[DD-RSH-CAM] monoclinic indium aluminum nitride (InAl₇N₈) (space group Cm), Al-site K (K_Al), alloy with ordered site occupancy, 2a crystallographic site with 4 adjacent nitrogen atoms, 1.91 Å away on average (remark: a lower state may be missing): PL band width W(300 K) for electron capture by the -1 state = 0.61 eV
[PBEsol Born charges] NH₂/H-terminated AlN(10-10) (one NH₂ on each surface Al, one H on each surface N), cell's unreacted N-H bonds (10, held in place) around the step N-H* + Hf(NMe2)4 → N-Hf(NMe2)3* + HNMe2, 0.9 nm² supercell (remark: not checked against measurements; the product may have lower forms; rough, from few k-points): ΣI_IR of their stretches (after the step, E ∥ surface normal) = 137 km/mol
[LDA on r²SCAN geometries] cubic boron nitride (BN) (space group F-43m), 1/6[11-2](111) slip, glide-set plane (remark: not checked against measurements): γus (normal relaxation only) = 3775 mJ/m², GSFE at full slip (normal relaxation only) = 191 mJ/m²
[HSE06] an adatom of O on free-standing monolayer SnSe (puckered) (remark: the same atoms are lower as another defect; such sites, shapes and spins missed their lab check): net spin magnetic moment (q = -2) = 0.0 Bohr magnetons, minimum O–Sn distance for defect charge -2 = 1.99 Å, O height above the top atomic layer in charge state -2 = 1.19 Å, Bader charge on O (q = -2) = -1.30 e
[transition-state theory on HSE06-D3(BJ)//r²SCAN+rVV10] α-cristobalite SiO2(101) with 4.9 single silanols per nm², reaction O-Zr(C5H5)(NMe2)2* + O3 → O-Zr(C5H5)(NMe2)(NMeCH2-OOOH)* (oxidant's insertion; following O-H* + ZrCp(NMe2)3 → O-Zr(C5H5)(NMe2)2* + HNMe2; the grafted Zr is bonded to one O of the surface), 1.63 nm² cell (remark: not checked against measurements; a lower path may exist; one determinant describes ozone poorly): log₁₀ of the rate of crossing the barrier from the gas, per free site, in s⁻¹, at p = 1 Torr and T = 100 °C = 3.4, log₁₀ of the rate of crossing the barrier from the gas, per free site, in s⁻¹, at p = 1 Torr and T = 200 °C = 2.9, log₁₀ of the rate of crossing the barrier from the gas, per free site, in s⁻¹, at p = 1 Torr and T = 300 °C = 2.6, log₁₀ of the rate of crossing the barrier from the gas, per free site, in s⁻¹, at p = 1 Torr and T = 400 °C = 2.4
[TASK on r²SCAN geometries] InP (F-43m) with Te on 1.56% of the P sites (3.1×10²⁰ cm⁻³), periodic array of neutral dopants, at the undoped r2SCAN+rVV10 lattice, no spin-orbit coupling (remark: the same calculation in HSE06 missed its lab check): calculated change in Eg on adding as many electrons to the undoped host in jellium = -0.012 eV
[RPBE//rev-vdW-DF2] formation of Ta(HCl)(NH₂)Cl₃* from Ta(NH₃)Cl₄* on the N-terminated (10-11) facet of ε-phase TaN (remark: this method puts whole depositions too far uphill): energy change of the surface reaction, each species adsorbed on its own = 0.89 eV
[rev-vdW-DF2//r²SCAN+rVV10] ScF3(100) at its fivefold site, reaction Sc* + 3 F* + 2 CH4(g) → Sc vacancy + ScF(CH3)2(g) + 2 HF(g) at a top Sc atom (originally bonded to 5 F), 1.62 nm² cell (remark: r2SCAN+rVV10 missed its lab check on which materials etch; the vacancy's form may be peculiar to r2SCAN+rVV10): overall ΔE per removed atom = 10.33 eV
[r²SCAN on HSE06 geometries] β-silicon nitride (space group P6₃/m), Si antisite on the N site (Si_N), charge +2, spin 1/2, on the N site with 3 Si at a mean 1.73 Å, about C1 symmetry, nucleus: Si with 1 N at 1.88 Å and 3 Si at 2.21 to 2.33 Å, part of the defect and with the most spin (remark: the isotropic part lacks core polarization): ²⁹Si a_iso = -20.1 MHz, anisotropic ²⁹Si hyperfine constant b (A∥ = a + 2b) = -56.5 MHz
[rev-vdW-DF2 on r²SCAN+rVV10 geometries] amorphous SiBCN with 8% H (modelled as Si28B24N54C8H10), reaction Si-C + H2O → Si-OH + H-C of one molecule with one Si-C bond, at one 2.01 Å bond picked as typical, with the attacked Si bonded to 2 N and 2 C, and the leaving C to 4 Si at angles of 91°, 115° and 117° to the bond (remark: barely checked against measurements; the glass is a bond-switching model; this glass's gap and easiest reactions may be those of defects; probably about 0.2 eV too low, to judge by coupled cluster on molecules): transition-state energy relative to the gas-phase molecule and pristine glass = 3.94 eV, activation energy relative to the molecule's lowest-energy state next to the bond = 0.10 eV
[ωB97M-V//ωB97X-D3(BJ)] the gas-phase dissociation IrClBr⁻ → IrBr + Cl⁻ (remark: not checked against measurements): dissociation energy D_0 = 3.40 eV
[harmonic transition-state theory on rev-vdW-DF2] detachment of PF₃ from surface-bound Co(PF₃), with both PF₃ and Co staying adsorbed, on Co(0001) (remark: this method missed its lab check on barriers; a bond is so stretched that an adsorbate may be little more than its pieces; a ligand is bound by another atom than usual; no saddle, as the path falls straight to the products): log10 of the rate constant of the forward reaction in s⁻¹ at 200 °C = 12.6, log10 of the rate constant of the forward reaction in s⁻¹ at 300 °C = 12.5, log10 of the rate constant of the forward reaction in s⁻¹ at 400 °C = 12.5